First-principles data

At the DFT-r2SCAN level, orthorhombic MoPd5 (010) (Cmmm) (t_film = 5.8 Å) shows a mean nearest-neighbour distance of 2.688 Å, a vertical distance between the film's topmost and bottommost nuclei of 3.690 Å and a minimum distance between any two atoms of 2.687 Å.
According to DFT-r2SCAN, orthorhombic AuAg (001) (Pmma) (t_film = 15.0 Å) has a mean nearest-neighbour distance of 2.848 Å, a vertical distance between the film's topmost and bottommost nuclei of 13.30 Å and a minimum distance between any two atoms of 2.834 Å.
According to DFT-HSE06, the (010) surface of Ba4GeBr4 (C2/m) (9.5 Å film) has a mean nearest-neighbour distance of 3.163 Å, a vertical distance between the film's topmost and bottommost nuclei of 7.330 Å and a minimum distance between any two atoms of 3.061 Å.
At the DFT-r2SCAN level, the (010) surface of Sc6As5Se (C2/m) (5.7 Å film) shows a mean nearest-neighbour distance of 2.678 Å, a vertical distance between the film's topmost and bottommost nuclei of 4.075 Å and a minimum distance between any two atoms of 2.614 Å.
According to DFT-r2SCAN, tetragonal Ta5W (110) (P4/mmm) (t_film = 4.6 Å) has a mean nearest-neighbour distance of 2.660 Å, a vertical distance between the film's topmost and bottommost nuclei of 2.262 Å and a minimum distance between any two atoms of 2.621 Å.
According to DFT-HSE06, orthorhombic Rb5Au3O2 (100) (Pbam) (t_film = 7.3 Å) has a mean nearest-neighbour distance of 2.676 Å, a vertical distance between the film's topmost and bottommost nuclei of 7.305 Å and a minimum distance between any two atoms of 1.950 Å.
At the DFT-r2SCAN level, triclinic Rh2Pd13 (100) (P-1) (t_film = 9.0 Å) shows a mean nearest-neighbour distance of 2.687 Å, a vertical distance between the film's topmost and bottommost nuclei of 8.534 Å and a minimum distance between any two atoms of 2.640 Å.
At the DFT-r2SCAN level, tetragonal HfTaGe (001) (P4/nmm) (t_film = 22.2 Å) shows a mean nearest-neighbour distance of 2.740 Å, a vertical distance between the film's topmost and bottommost nuclei of 19.74 Å and a minimum distance between any two atoms of 2.711 Å.
At the DFT-r2SCAN level, orthorhombic Ca2AuN (110) (Cmcm) (t_film = 6.8 Å) shows a mean nearest-neighbour distance of 2.412 Å, a vertical distance between the film's topmost and bottommost nuclei of 5.540 Å and a minimum distance between any two atoms of 2.190 Å.
According to DFT-r2SCAN, tetragonal NaAg4Cl5 (100) (I4/mmm) (t_film = 3.9 Å) has a mean nearest-neighbour distance of 2.598 Å, a vertical distance between the film's topmost and bottommost nuclei of 2.474 Å and a minimum distance between any two atoms of 2.580 Å.
According to DFT-r2SCAN, tetragonal VPd (100) (P4/nmm) (t_film = 18.3 Å) has a mean nearest-neighbour distance of 2.530 Å, a vertical distance between the film's topmost and bottommost nuclei of 16.94 Å and a minimum distance between any two atoms of 2.378 Å.
According to DFT-r2SCAN, monoclinic NiAgSe3 (010) (C2/m) (t_film = 11.6 Å) has a mean nearest-neighbour distance of 2.416 Å, a vertical distance between the film's topmost and bottommost nuclei of 10.46 Å and a minimum distance between any two atoms of 2.301 Å.
According to DFT-r2SCAN, cubic La2NiGa6 (111) (Fm-3m) (t_film = 10.2 Å) has a mean nearest-neighbour distance of 2.610 Å, a vertical distance between the film's topmost and bottommost nuclei of 7.880 Å and a minimum distance between any two atoms of 2.451 Å.
According to DFT-r2SCAN, tetragonal Ti2MnIn (110) (P4/mmm) (t_film = 8.5 Å) has a mean nearest-neighbour distance of 2.577 Å, a vertical distance between the film's topmost and bottommost nuclei of 7.022 Å and a minimum distance between any two atoms of 2.350 Å.
According to DFT-r2SCAN, orthorhombic AuCu3In (100) (Imma) (t_film = 8.2 Å) has a mean nearest-neighbour distance of 2.576 Å, a vertical distance between the film's topmost and bottommost nuclei of 6.600 Å and a minimum distance between any two atoms of 2.472 Å.
According to DFT-r2SCAN, monoclinic Al2Ge2O7 (010) (P21/c) (t_film = 14.4 Å) has a mean nearest-neighbour distance of 1.750 Å, a vertical distance between the film's topmost and bottommost nuclei of 13.76 Å and a minimum distance between any two atoms of 1.710 Å.